## amorphous Ga2O3, H atom (of a hydroxyl; nearest O at 0.968 and 2.42 Å; its O has Ga at 1.92 Å (which has 4 O), Ga at 1.93 Å (5 O)) at interstitial H (charge +1; as a hydroxyl; nearest metals Ga at 2.5 Å, Ga at 2.6 Å, Ga at 2.9 Å, Ga at 3.0 Å and Ga at 3.3 Å)
HSE06 on r2SCAN geometries results
remark: such values missed their lab check, which had only other elements; a learned potential made the glass
²H quadrupolar coupling constant (C_Q): 0.290 MHz
electric-field-gradient (EFG) asymmetry η: 0.07

## amorphous In-Ga-Zn oxide (In:Ga:Zn = 2:1:1), H atom (neighbours In at 1.81 Å (which has 4 O), In at 1.94 Å (5 O); nearest O at 2.56 and 2.64 Å) at an O vacancy holding two H (charge +2; as one H on metal and a hydroxyl; the missing O was bonded to 3 In; nearest metals In at 1.9 Å, In at 2.1 Å, In at 2.3 Å, In at 3.1 Å and Ga at 3.3 Å)
r2SCAN meta-GGA results
remark: such values missed their lab check, which had only other elements; a learned potential made the glass
²H quadrupolar coupling constant (C_Q): 0.061 MHz
electric-field-gradient (EFG) asymmetry η: 0.23

## amorphous multicomponent oxide with In, Ga and Zn cations in a mole ratio of 1:1:2, H atom (of a hydroxyl; nearest O at 1.002 and 1.61 Å; its O has Zn at 1.98 Å (which has 5 O), Zn at 2.05 Å (4 O), In at 2.33 Å (6 O)) at interstitial H (charge +1; as a hydroxyl; nearest metals Zn at 2.2 Å, Zn at 2.4 Å, Zn at 2.5 Å, Ga at 2.5 Å and In at 2.7 Å)
LAK on r2SCAN geometries results
remark: such values missed their lab check, which had only other elements; a learned potential made the glass
²H quadrupolar coupling constant (C_Q): 0.182 MHz
electric-field-gradient (EFG) asymmetry η: 0.03

## a-InGaZnO<sub>4</sub> at a low density of 5.53 g/cm³, H atom (of a hydroxyl; nearest O at 0.996 and 1.62 Å; its O has In at 2.09 Å (which has 5 O), In at 2.14 Å (6 O), In at 2.52 Å (7 O)) at interstitial H (charge +1; as a hydroxyl; nearest metals Zn at 2.5 Å, In at 2.6 Å, In at 2.6 Å, In at 2.7 Å and Ga at 2.9 Å)
r2SCAN meta-GGA results
remark: such values missed their lab check, which had only other elements; a learned potential made the glass
²H quadrupolar coupling constant (C_Q): 0.199 MHz
electric-field-gradient (EFG) asymmetry η: 0.03

## amorphous In-Ga-O with In:Ga = 1:2, H atom (neighbours In at 1.90 Å (which has 6 O), In at 1.98 Å (4 O), In at 2.45 Å (5 O); nearest O at 2.39 and 2.57 Å) at an O vacancy holding one H (charge +1; as H on metal; the missing O was bonded to 4 In; nearest metals In at 2.1 Å, In at 2.2 Å, In at 2.3 Å, Ga at 3.3 Å and In at 3.6 Å)
HSE06 on r2SCAN geometries results
remark: such values missed their lab check, which had only other elements; a learned potential made the glass
²H quadrupolar coupling constant (C_Q): 0.052 MHz
electric-field-gradient (EFG) asymmetry η: 0.20

## amorphous In-Ga-O with In:Ga = 1:1, H atom (neighbours In at 1.83 Å (which has 5 O); nearest O at 2.53 and 2.68 Å) at interstitial H (charge -1; as H on metal; nearest metals In at 1.8 Å, Ga at 2.3 Å, Ga at 2.9 Å, In at 3.0 Å and Ga at 3.2 Å)
LAK on r2SCAN geometries results
remark: such values missed their lab check, which had only other elements; a learned potential made the glass; usually not the lowest form at this charge
²H quadrupolar coupling constant (C_Q): 0.044 MHz
electric-field-gradient (EFG) asymmetry η: 0.16

## amorphous In-Ga-Zn oxide (In:Ga:Zn = 1:3:2), H atom (of a hydroxyl; nearest O at 0.975 and 2.14 Å; its O has Ga at 1.90 Å (which has 4 O), Zn at 2.00 Å (4 O)) at an O vacancy holding two H (charge +2; as one H on metal and a hydroxyl; the missing O was bonded to 2 Ga and 1 Zn; nearest metals Ga at 1.9 Å, Ga at 2.0 Å, Zn at 2.9 Å, Ga at 3.3 Å and Ga at 3.3 Å)
r2SCAN meta-GGA results
remark: such values missed their lab check, which had only other elements; a learned potential made the glass
²H quadrupolar coupling constant (C_Q): 0.267 MHz
electric-field-gradient (EFG) asymmetry η: 0.07

## amorphous In-Ga-Zn oxide (In:Ga:Zn = 10:1:1), H atom (neighbours In at 1.78 Å (which has 5 O), In at 1.98 Å (5 O); nearest O at 2.61 and 2.65 Å) at interstitial H (charge -1; as H on metal; nearest metals In at 1.8 Å, In at 2.0 Å, Ga at 3.2 Å, In at 3.3 Å and Zn at 3.5 Å)
LAK on r2SCAN geometries results
remark: such values missed their lab check, which had only other elements; a learned potential made the glass; usually not the lowest form at this charge
²H quadrupolar coupling constant (C_Q): 0.073 MHz
electric-field-gradient (EFG) asymmetry η: 0.19

## In<sub>2</sub>O<sub>3</sub> with an amorphous structure, H atom (of a hydroxyl; nearest O at 0.986 and 1.91 Å; its O has In at 2.23 Å (which has 6 O), In at 2.28 Å (6 O), In at 2.29 Å (6 O)) at interstitial H (charge +1; as a hydroxyl; nearest metals In at 2.9 Å, In at 2.9 Å, In at 2.9 Å, In at 3.1 Å and In at 3.1 Å)
HSE06 on r2SCAN geometries results
remark: such values missed their lab check, which had only other elements; a learned potential made the glass
²H quadrupolar coupling constant (C_Q): 0.233 MHz
electric-field-gradient (EFG) asymmetry η: 0.02

## amorphous multicomponent oxide with In, Ga and Zn cations in a mole ratio of 2:1:2, H atom (neighbours Zn at 1.59 Å (which has 3 O), In at 2.18 Å (5 O); nearest O at 2.54 and 2.83 Å) at an O vacancy holding two H (charge 0; as two H on metals; the missing O was bonded to 2 In, 1 Ga and 1 Zn; nearest metals Zn at 1.9 Å, In at 2.2 Å, Ga at 2.3 Å, In at 2.6 Å and Zn at 3.1 Å)
r2SCAN meta-GGA results
remark: such values missed their lab check, which had only other elements; a learned potential made the glass; includes a lasting rearrangement of the glass
²H quadrupolar coupling constant (C_Q): 0.070 MHz
electric-field-gradient (EFG) asymmetry η: 0.03

## amorphous multicomponent oxide with In, Ga and Zn cations in a mole ratio of 3:1:2, H atom (neighbours In at 1.84 Å (which has 4 O), In at 2.04 Å (5 O); nearest O at 2.76 and 2.77 Å) at an O vacancy holding two H (charge +2; as one H on metal and a hydroxyl; the missing O was bonded to 2 In, 1 Ga and 1 Zn; nearest metals In at 2.0 Å, In at 2.2 Å, Ga at 2.2 Å, Zn at 2.9 Å and Ga at 3.4 Å)
r2SCAN meta-GGA results
remark: such values missed their lab check, which had only other elements; a learned potential made the glass
²H quadrupolar coupling constant (C_Q): 0.054 MHz
electric-field-gradient (EFG) asymmetry η: 0.18

## amorphous In-Zn oxide (In:Zn = 2:1), H atom (neighbours Zn at 1.61 Å (which has 3 O), Zn at 1.74 Å (4 O); nearest O at 2.57 and 2.63 Å) at interstitial H (charge -1; as H on metal; nearest metals Zn at 1.6 Å, Zn at 1.7 Å, In at 3.0 Å, Zn at 3.3 Å and In at 3.4 Å)
r2SCAN meta-GGA results
remark: such values missed their lab check, which had only other elements; a learned potential made the glass; usually not the lowest form at this charge
²H quadrupolar coupling constant (C_Q): 0.053 MHz
electric-field-gradient (EFG) asymmetry η: 0.61

## amorphous In-Ga oxide (In:Ga = 3:1), H atom (of a hydroxyl; nearest O at 0.980 and 2.12 Å; its O has Ga at 1.93 Å (which has 4 O), In at 2.23 Å (6 O)) at interstitial H (charge +1; as a hydroxyl; nearest metals Ga at 2.5 Å, In at 2.7 Å, Ga at 2.9 Å, Ga at 3.2 Å and In at 3.2 Å)
HSE06 on r2SCAN geometries results
remark: such values missed their lab check, which had only other elements; a learned potential made the glass
²H quadrupolar coupling constant (C_Q): 0.253 MHz
electric-field-gradient (EFG) asymmetry η: 0.05

## amorphous multicomponent oxide with In, Ga and Zn cations in a mole ratio of 2:1:3, H atom (of a hydroxyl; nearest O at 1.059 and 1.34 Å; its O has Zn at 2.03 Å (which has 3 O), Zn at 2.08 Å (5 O), Zn at 2.09 Å (4 O), Zn at 2.20 Å (5 O)) at interstitial H (charge -1; as a hydroxyl; nearest metals Zn at 2.3 Å, Zn at 2.4 Å, Zn at 2.5 Å, In at 2.5 Å and Zn at 2.7 Å)
r2SCAN meta-GGA results
remark: such values missed their lab check, which had only other elements; a learned potential made the glass; it may ionize in a larger cell; metals trap two of the electrons, and in HSE06 such forms are almost never as stable as charge +1; includes a lasting rearrangement of the glass
²H quadrupolar coupling constant (C_Q): 0.090 MHz
electric-field-gradient (EFG) asymmetry η: 0.03

## amorphous In-Zn-O with In:Zn = 1:1, H atom (neighbours Zn at 1.63 Å (which has 3 O), Zn at 1.82 Å (4 O); nearest O at 2.62 and 2.63 Å) at interstitial H (charge -1; as H on metal; nearest metals Zn at 1.6 Å, Zn at 1.8 Å, In at 2.6 Å, In at 2.8 Å and Zn at 3.2 Å)
LAK on r2SCAN geometries results
remark: such values missed their lab check, which had only other elements; a learned potential made the glass; usually not the lowest form at this charge; includes a lasting rearrangement of the glass
²H quadrupolar coupling constant (C_Q): 0.048 MHz
electric-field-gradient (EFG) asymmetry η: 0.62

## amorphous In-Ga-Zn oxide (In:Ga:Zn = 2:3:1), H atom (of a hydroxyl; nearest O at 0.977 and 2.00 Å; its O has In at 2.14 Å (which has 5 O), In at 2.31 Å (6 O), In at 2.38 Å (6 O)) at an O vacancy holding two H (charge +2; as one H on metal and a hydroxyl; the missing O was bonded to 2 In, 1 Ga and 1 Zn; nearest metals Ga at 1.8 Å, In at 2.2 Å, Zn at 2.5 Å, In at 2.5 Å and In at 3.6 Å)
LAK on r2SCAN geometries results
remark: such values missed their lab check, which had only other elements; a learned potential made the glass
²H quadrupolar coupling constant (C_Q): 0.258 MHz
electric-field-gradient (EFG) asymmetry η: 0.07